Calculated properties

Calculations on O substituting for B in Mn2B (I4/mcm) (25% O) with DFT-PBEsol yield a density of states within about 0.4 eV of the Fermi level of 1.029 states/eV per atom.
With DFT-PBEsol, we obtain for Ca₂Cu₃Ge (calcium copper germanide) (P6₃/mmc, no. 194) an elastic constant C33 of 154.1 GPa, an elastic constant C44 of 38.08 GPa, a Poisson's ratio (Hill average) of 0.261, a longitudinal speed of sound in a polycrystal of 4.927 km/s, a transverse speed of sound in a polycrystal of 2.804 km/s and an elastic Debye temperature of 361.1 K.
Calculations on the (10-10) surface of Fe3In (P63/mmc) (9.3 Å film) with WC yield a density of states within about 0.2 eV of the Fermi level of 0.932 states/eV per atom, a spin polarisation near the Fermi level of -39.40 % and a largest spin moment on one atom of 2.498 μB.
Calculations on a neutral V_Se center in a sheet of Ga₂TeSe (32-atom simulation cell) with DFT (LDA) yield an ionization potential of 5.46 eV.
With DFT-PBEsol, we obtain for a thin (110)-oriented layer of Fe-Pt-Ni compound Fe₃PtNi₂ (approximately 7 Å thick, indexed in the ordered unit cell, with Mn on the outermost Fe sites) a net moment of 1.90 μB per atom.
With AM05, we obtain for a neutral V_Cd center (site 3 of 4) in Mg₂Cd₄ZnSe₇ (magnesium cadmium zinc selenide) (R3m, no. 160) (42-atom supercell, elemental reference states) (remark: doubtful: it includes the strain energy of another functional's geometry) a defect formation energy of 3.24 eV.
Calculations on Cr₂Nb₂C₃Si (P3m1, no. 156) with mBEEF yield a density of states within about 0.4 eV of the Fermi level of 0.393 states/eV per atom, a spin polarisation near the Fermi level of 21.28 % and a largest spin moment on one atom of 2.446 μB.
Calculations on an Al_Zn center (5-fold site) in CaPdZn₂Ge (calcium palladium zinc germanide) (C2, no. 5) (sublattice concentration 1/10) with DFT-r2SCAN yield a density of states within about 0.4 eV of the Fermi level of 0.442 states/eV per atom.